Computed values

When perovskite SmScO3 (stress-free, space group Pnma, pseudocubic axes a ≤ b ≤ c) is calculated with GGA-PBEsol, the a-axis lattice constant is 3.961 Å, the b is 3.971 Å, the cell length c is 3.971 Å and the volume per formula unit is 62.39 Å3.

When NiAl in Pm-3m (held under 8 GPa hydrostatic compression) is calculated with RPBE, the cell parameter a is 2.870 Å. Experiment gives NiAl (B2 (CsCl type), Pm-3m) at ambient pressure a = 2.887 Å (stoichiometric).

When planar-constrained hexagonal h-Al₀.₈₃Sc₀.₁₇N with 12.5% of the cations replaced by In (zero pressure, one Al₃₄Sc₈In₆N₄₈ SQS) is calculated with GGA-PBEsol (remark: not checked against measurements), the a-axis lattice constant is 3.419 Å and the c-axis length is 4.327 Å.

When Er-substituted polar orthorhombic ZrO₂ with Er on 6.25% of cation sites and 1.56% of the O sites vacant to compensate it (zero pressure, one Zr₃₀Er₂O₆₃ SQS) is calculated with r2SCAN meta-GGA (remark: not checked against measurements), the a-axis lattice constant is 5.294 Å, the lattice parameter b is 5.086 Å and the c-axis length is 5.124 Å.

We ran GGA-PBEsol on polar orthorhombic (Pca21) Hf₀.₅Zr₀.₅O₂ ((101) film, equibiaxial strain 0%, one SQS realization, cell contents Hf₁₆Zr₁₆O₆₄) (remark: not checked against measurements) and found that its a-axis lattice constant is 5.242 Å, its lattice parameter b is 5.034 Å and its c-axis length is 5.055 Å.

When Ca-substituted perovskite SrZrO₃ (6 Ca on Sr sites per 8 formula units) (single SQS, zero stress, space group P21/m, pseudocubic axes a ≤ b ≤ c) is calculated with DFT-LDA (remark: not checked against measurements), the a-axis lattice constant is 3.973 Å, the b is 3.981 Å, the cell length c is 3.991 Å, the volume per formula unit is 63.11 Å3, the average cation–anion–cation bond angle between linked octahedra is 146.3 deg and the maximum deviation of the cell angles from 90° is 1.7 deg.

When rutile-type TiO₂ with 1 substitutional Nd on the Ti sublattice and 1 interstitial H per 8-formula-unit cell (lowest in energy of the arrangements tried, relaxed to σij = 0, P1 space group, indexed on the ideal rutile cell with a ≤ b) is calculated with GGA-PBEsol (remark: not checked against measurements; the rutile cell is partly reconstructed), the a-axis lattice constant is 4.771 Å, the b is 4.890 Å, the cell length c is 3.028 Å, the volume per formula unit is 35.06 Å3 and the maximum deviation of the cell angles from 90° is 6.9 deg.

When La-substituted polar orthorhombic HfO₂ with La on 12.5% of cation sites and 3.12% of the O sites vacant to compensate it ((111) film, equibiaxial strain 0%, one SQS realization, cell contents Hf₂₈La₄O₆₂) is calculated with GGA-PBEsol (remark: not checked against measurements), the a-axis lattice constant is 5.250 Å, the lattice parameter b is 5.089 Å and the c-axis length is 5.152 Å.